{"formula": "CaRhPd", "sg": "Imma", "xc": "r²SCAN", "electronic density of states at the Fermi level N(E_F) [per eV per atom]": 0.58}
{"formula": "MnHgCu2S4", "sg": "I-42m, no. 121", "xc": "r²SCAN", "electronic density of states at the Fermi level N(E_F) [per eV per atom]": 0.35}
{"formula": "Y5Ru4Si14", "sg": "P21/c", "xc": "r²SCAN", "electronic density of states at the Fermi level N(E_F) [per eV per atom]": 0.33}
{"formula": "Au4CuTi", "sg": "Pmmm, no. 47", "xc": "r²SCAN", "electronic density of states at the Fermi level N(E_F) [per eV per atom]": 0.51}
{"formula": "TaIrB3", "sg": "Cmcm", "xc": "r²SCAN", "electronic density of states at the Fermi level N(E_F) [per eV per atom]": 0.24}
{"formula": "Zn3Co4Ta", "sg": "I4/mmm, no. 139", "xc": "r²SCAN", "electronic density of states at the Fermi level N(E_F) [per eV per atom]": 0.37}
{"formula": "Pd3PtIn4", "sg": "R3", "xc": "r²SCAN", "electronic density of states at the Fermi level N(E_F) [per eV per atom]": 0.30}
{"formula": "GaNi7", "sg": "Fm-3m, no. 225", "xc": "r²SCAN", "electronic density of states at the Fermi level N(E_F) [per eV per atom]": 1.05}
{"formula": "ZnNi4Si", "sg": "C2/m, no. 12", "xc": "r²SCAN", "electronic density of states at the Fermi level N(E_F) [per eV per atom]": 0.53}
{"formula": "GaCu2YGe", "sg": "P4/nmm, no. 129", "xc": "r²SCAN", "electronic density of states at the Fermi level N(E_F) [per eV per atom]": 0.30}
{"formula": "Ta3PtN", "sg": "Cmcm", "xc": "r²SCAN", "electronic density of states at the Fermi level N(E_F) [per eV per atom]": 0.55}
{"formula": "SnRhNiSc", "sg": "F-43m, no. 216", "xc": "r²SCAN", "electronic density of states at the Fermi level N(E_F) [per eV per atom]": 0.49}
{"formula": "MgPdZnGa2", "sg": "P21/m", "xc": "r²SCAN", "electronic density of states at the Fermi level N(E_F) [per eV per atom]": 0.22}
{"formula": "TaZr2Se6", "sg": "C2/m, no. 12", "xc": "r2SCAN+rVV10", "electronic density of states at the Fermi level N(E_F) [per eV per atom]": 0.31}
{"formula": "Rh7ScCa2P3", "sg": "I-4m2, no. 119", "xc": "r²SCAN", "electronic density of states at the Fermi level N(E_F) [per eV per atom]": 0.52}
{"formula": "ZnAu4Pd5", "sg": "P4/mmm, no. 123", "xc": "r²SCAN", "electronic density of states at the Fermi level N(E_F) [per eV per atom]": 0.40}